Calculated properties

Task: estimate the GGA-PBE result for a neutral vacancy on the indium sublattice (V_In) in intermetallic Sc2In (P6_3/mmc) (36-atom cell).
Answer: mean radial displacement of the defect's first coordination shell (positive outward) -0.190 angstrom and largest host-atom relaxation distance 1.312 angstrom

Task: estimate the GGA-PBE result for a neutral vacancy on the tantalum sublattice (V_Ta) in Ta2O5 (tantalum oxide) (Cmmm) (28-atom cell).
Answer: mean radial displacement of the defect's first coordination shell (positive outward) -0.084 angstrom and largest host-atom relaxation distance 1.310 angstrom

Q: What does GGA-PBEsol give for a neutral vacancy on the cobalt sublattice (V_Co) in CoNiSi4 (cobalt nickel silicide) (R-3m) (24-atom cell)?
A: The mean radial displacement of the defect's first coordination shell (positive outward) is -0.044 angstrom and the largest host-atom relaxation distance is 0.123 angstrom.

Q: What does GGA-PBE give for a neutral O vacancy (next to 1 Ge and 2 Si) in SiGeO4 (Cmmm) (24-atom cell)?
A: The mean radial displacement of the defect's first coordination shell (positive outward) is -0.171 angstrom and the largest host-atom relaxation distance is 0.719 angstrom.

Q: What does GGA-PBE give for a neutral vacancy on the oxygen sublattice (V_O) (next to 2 Al, 1 Ga and 1 In) in InGaAl2O6 (indium gallium aluminum oxide) (Cm) (30-atom cell)?
A: The mean radial displacement of the defect's first coordination shell (positive outward) is -0.027 angstrom and the largest host-atom relaxation distance is 0.309 angstrom.

Task: estimate the GGA-PBEsol result for a neutral niobium antisite on the tantalum site (Nb_Ta) in MgTaNbO6 (magnesium tantalum niobium oxide) (P-42_1m) (36-atom cell).
Answer: mean radial displacement of the defect's first coordination shell (positive outward) -0.003 angstrom and largest host-atom relaxation distance 0.006 angstrom

Q: What does PBE+D3(BJ) give for a neutral vacancy on the hafnium sublattice (V_Hf) (site 1 of 3) in Hf3Se5Te (P3m1) (36-atom cell)?
A: The mean radial displacement of the defect's first coordination shell (positive outward) is 0.059 angstrom and the largest host-atom relaxation distance is 0.373 angstrom.

Task: estimate the GGA-PBEsol result for a neutral germanium antisite on the magnesium site (Ge_Mg) in MgZnGe2O6 (R3) (40-atom cell).
Answer: mean radial displacement of the defect's first coordination shell (positive outward) 0.102 angstrom and largest host-atom relaxation distance 0.119 angstrom

Q: What does GGA-PBEsol give for a neutral zinc antisite on the germanium site (Zn_Ge) in Ru2ZnGe (ruthenium zinc germanide) (P4/mmm) (32-atom cell)?
A: The mean radial displacement of the defect's first coordination shell (positive outward) is 0.043 angstrom and the largest host-atom relaxation distance is 0.051 angstrom.

Task: estimate the DFT-LDA result for a neutral vacancy on the indium sublattice (V_In) (11-fold site) in intermetallic Ni2In3 (P-3m1) (30-atom cell).
Answer: mean radial displacement of the defect's first coordination shell (positive outward) -0.085 angstrom and largest host-atom relaxation distance 0.309 angstrom

Q: What does GGA-PBEsol give for a neutral vacancy on the arsenic sublattice (V_As) in Al2AsSb (P-4m2) (32-atom cell)?
A: The mean radial displacement of the defect's first coordination shell (positive outward) is -0.337 angstrom and the largest host-atom relaxation distance is 0.532 angstrom.

Task: estimate the r²SCAN result for a neutral Pt vacancy in half-Heusler ScPtSb (F-43m) (24-atom cell).
Answer: mean radial displacement of the defect's first coordination shell (positive outward) -0.074 angstrom and largest host-atom relaxation distance 0.119 angstrom

Q: What does GGA-PBEsol give for a neutral Ga vacancy in Cr2GaC MAX phase (P63/mmc) (32-atom cell)?
A: The mean radial displacement of the defect's first coordination shell (positive outward) is 0.009 angstrom and the largest host-atom relaxation distance is 0.023 angstrom.

Task: estimate the GGA-PBEsol result for a neutral vacancy on the gallium sublattice (V_Ga) (site 2 of 2) in InGa3As4 (indium gallium arsenide) (Amm2) (32-atom cell).
Answer: mean radial displacement of the defect's first coordination shell (positive outward) -0.255 angstrom and largest host-atom relaxation distance 0.317 angstrom

Task: estimate the r²SCAN result for a neutral antimony antisite on the hafnium site (Sb_Hf) in Hf2GaSb3 (hafnium gallium antimonide) (P-4m2) (24-atom cell).
Answer: mean radial displacement of the defect's first coordination shell (positive outward) 0.110 angstrom and largest host-atom relaxation distance 0.236 angstrom

Q: What does r²SCAN give for a neutral vacancy on the hafnium sublattice (V_Hf) in SrHfSb2 (strontium hafnium antimonide) (R-3m) (28-atom cell)?
A: The mean radial displacement of the defect's first coordination shell (positive outward) is 0.009 angstrom and the largest host-atom relaxation distance is 0.094 angstrom.